Computed values

bare Si(100), with buckled dimers (p(2×2)), one impact of a neutral 25 eV Ar atom, incident along the normal, aimed at a point 0.1 Å from the highest Si atom, on a line that passes 0.10 Å from Si at the top and 1.82 Å from Si 1.4 Å below the top, slab at 0 K / r²SCAN molecular dynamics (remark: not checked against measurements; one trajectory, not a mean) / exit energy of the reflected Ar 0.88 eV / percentage of initial kinetic energy retained by the reflected argon 3.5 % / θ_out of reflected Ar w.r.t. the surface normal 22 degrees / Ar scattering angle on reflection (0 = undeflected) 158 degrees
bare W(110) surface, one impact of a neutral 50 eV Ar atom, incident along the normal, aimed at a point 0.1 Å from the highest W atom, on a line that passes 0.10 Å from W at the top and 1.48 Å from W 2.1 Å below the top, slab at 0 K / r²SCAN molecular dynamics (remark: not checked against measurements; one trajectory, not a mean) / exit energy of the reflected Ar 23.82 eV / percentage of initial kinetic energy retained by the reflected argon 47.6 % / θ_out of reflected Ar w.r.t. the surface normal 11 degrees / Ar scattering angle on reflection (0 = undeflected) 169 degrees
chlorinated monoclinic HfO2(-111), with 2.3 terminal Cl and 6.9 bridging Cl per nm², one impact of a neutral 25 eV Ar atom, incident along the normal, aimed at a point 0.1 Å from the highest atom, which is Cl, on a line that passes 0.07 Å from Cl 2.1 Å above the top and 0.70 Å from Hf 0.2 Å below the top, slab at 0 K / r²SCAN molecular dynamics (remark: not checked against measurements; one trajectory, not a mean) / exit energy of the reflected Ar 0.54 eV / percentage of initial kinetic energy retained by the reflected argon 2.1 % / θ_out of reflected Ar w.r.t. the surface normal 52 degrees / Ar scattering angle on reflection (0 = undeflected) 128 degrees
(0001)-oriented graphite, one impact of a neutral 5 eV Ar atom, incident at 45° from the normal, on a line that passes 1.90 Å from C at the top and 0.92 Å from C at the top, slab at 0 K / r²SCAN molecular dynamics (remark: not checked against measurements; the total energy wasn't well conserved; one trajectory, not a mean) / exit energy of the reflected Ar 2.72 eV / percentage of initial kinetic energy retained by the reflected argon 54.4 %
bare Cu(111), one impact of a neutral 15 eV Ar atom, incident along the normal, aimed at a point 0.1 Å from the highest Cu atom, on a line that passes 0.10 Å from Cu at the top and 1.36 Å from Cu 2.1 Å below the top, slab at 0 K / r²SCAN molecular dynamics (remark: not checked against measurements; one trajectory, not a mean) / exit energy of the reflected Ar 2.47 eV / percentage of initial kinetic energy retained by the reflected argon 16.5 % / θ_out of reflected Ar w.r.t. the surface normal 11 degrees / Ar scattering angle on reflection (0 = undeflected) 169 degrees